Simulation summary

| compound | space group | case | theory | remark | result |
|---|---|---|---|---|---|
| In-Ga-Zn oxide (amorphous, 1:3:6 metal atomic ratio) | - | O atom (bonded to 1 Ga and 3 Zn; 3.58 Å from the defect) at an O vacancy holding two H (charge +2; as one H on metal and a hydroxyl; the missing O was bonded to 1 In, 1 Ga and 2 Zn; nearest metals Ga at 1.9 Å, Zn at 2.0 Å, Zn at 2.2 Å, In at 3.1 Å and Ga at 3.5 Å) | r²SCAN | such values missed their lab check; a learned potential made the glass; the sign means little, as η is near 1 | oxygen-17 quadrupolar coupling C_Q 3.35 MHz; EFG asymmetry parameter η 0.90 |
| bcc Mo(110)/O (45.2 at./nm²)/fcc Cu(111) stack | - | sequence from the lowest layer up, 11:14 near-coincidence of surface cells, strains within 1.7%, 4° rotation between one crystal's close-packed rows and the next's | PBEsol + Landauer transport | the same calculation in r2SCAN missed its lab check on sharp joins of pure metals; an idealized interface; its magnetic state is unsure; a lower structure may exist | specific resistance 14.9 fΩ m²; R̄ (incident from bottom Mo) 94.7 %; ⟨R⟩ for electrons impinging from the top Cu lead 94.3 %; Landauer–Büttiker conductance per unit area 0.06333 ×10¹⁵ S/m² |
| the reaction MoO* → Mo* + O* on Mo(110) | - | - | harmonic transition-state theory on RPBE//rev-vdW-DF2 | - | 200 °C forward rate constant, log10(k/s⁻¹) 11.0; 300 °C forward rate constant, log10(k/s⁻¹) 11.2; 400 °C forward rate constant, log10(k/s⁻¹) 11.4; log10 of the backward rate constant in site⁻¹ s⁻¹ at 300 °C and unit coverages 6.5 |
| HfZrO4 | P21 | W on Zr's site, an ordered alloy | r2SCAN with HSE06 band edges | spin-orbit coupling matters here, and is left out; less sure for a partly filled d or f shell; the carriers may be the host's own; a charge may not be stable; the host's gap may be too narrow | transition level ε(4−/3−) measured from the VBM 5.35 eV; transition level ε(4−/3−) measured down from the CBM 0.36 eV |
| Ru (0001), bare | - | reaction Hf(MeCp)2Me(OMe) → C14H19HfO* + H* (by C-H scission; Hf(MeCp)2Me(OMe) = methoxo(methyl)bis(methylcyclopentadienyl)hafnium) at a full inhibitor layer of trimethoxy(propyl)silane (bound by Si(nPr)(OMe)3 → SiC6H15O3* + ½ H2; 1.9 per nm²), surface cell area 1.57 nm² | rev-vdW-DF2//r2SCAN+rVV10 | not checked against measurements; a product has no bond to the surface, and might desorb | E(adsorbed products) − E(separated reactants) 0.66 eV |
| wurtzite Al0.75Sc0.25N with In on 12.5% of the cation sites | - | stress-free, one quasi-random Al30Sc12In6N48 cell | r²SCAN | - | open-circuit LA velocity along c, v_L^D 8.45 km/s |
| the fourth transition state in the aqueous cleavage of the Si-O bond of Si(OH)3-OSiH3 (a cluster model of SiO2) by water (helped by HF) | - | 3 further explicit waters, etchant at 1 mol/L, associative path; at this point: Si-O breaks | ωB97M-V/SMD//B3LYP-D4 | - | Si-O Wiberg bond order (bond to the leaving group) 0.24; IAO atomic charge at the Si centre 1.90 e; intrinsic atomic orbital (IAO) charge of the departing oxygen -0.87 e |
| α-quartz SiO2 | P3221, #154 | N_O-Mg_Si pair, charge +2, spin 1/2, about C1 symmetry, nucleus: O with 1 N at 1.31 Å and 1 Si at 1.69 Å, 1.31 Å from the atom with the most spin | PBEsol on HSE06 geometries | - | ¹⁷O isotropic hyperfine coupling constant -48.0 MHz; uniaxial hyperfine constant b of the oxygen-17 nucleus (A∥ = a + 2b) -25.0 MHz; ¹⁷O NQCC -10.9 MHz; spin density integrated over the atom's Voronoi cell 0.145 electrons |
| diffusion of the Ni self-interstitial along the Σ5 (310)[001] symmetric tilt grain boundary in fluorite NiSi2 | - | - | r²SCAN | not checked against measurements; the defect's lowest form includes an antisite, and might come apart | segregation energy referenced to the identical defect in bulk NiSi2 (negative values favor segregation) -1.74 eV |
| t-phase HfO2 (space group P42/nmc) with 3.12 cation% C | - | fully relaxed Hf31CO64 supercell, one special quasi-random structure | r2SCAN+rVV10 | not checked against measurements; the tetragonal cell is distorted, and is tetragonal only on average | ε_∞ (mean) 4.66 |
| H/diamond(100), coverage 23.7 H nm⁻², adsorbed on the clean 2×1 reconstruction with symmetric dimers | - | reaction 1/2 H2(g) → H(surface), 1.01 nm² supercell | rev-vdW-DF2//r2SCAN+rVV10 | r2SCAN+rVV10 missed its lab check on metals; a rebuilt layer, which a real surface needn't reach; r2SCAN+rVV10's magnetism here may be an artefact | mean ΔE_rxn from zero up to this coverage -1.24 eV; avg. reaction energy, initial coverage 19.8 nm⁻², final coverage as stated -0.14 eV |
| adlayer of acac on Ni-terminated δ-Ni2Si(100) (axes b < a < c) | - | 1.57 nm² cell, acac: acetylacetonate | optB88-vdW//rev-vdW-DF2 | not checked against measurements | integral formation energy per adsorbate at 0.6 nm⁻² coverage, vs. CH4(g), H2O(g) and H2(g) 3.91 eV; integral formation energy per adsorbate at 1.3 nm⁻² coverage, vs. CH4(g), H2O(g) and H2(g) 3.87 eV; integral formation energy per adsorbate at 1.9 nm⁻² coverage, vs. CH4(g), H2O(g) and H2(g) 3.84 eV; integral formation energy per adsorbate at 3.2 nm⁻² coverage, vs. CH4(g), H2O(g) and H2(g) 4.05 eV; integral formation energy per adsorbate at 3.8 nm⁻² coverage, vs. CH4(g), H2O(g) and H2(g) 4.17 eV; integral formation energy per adsorbate at 4.5 nm⁻² coverage, vs. CH4(g), H2O(g) and H2(g) 4.50 eV |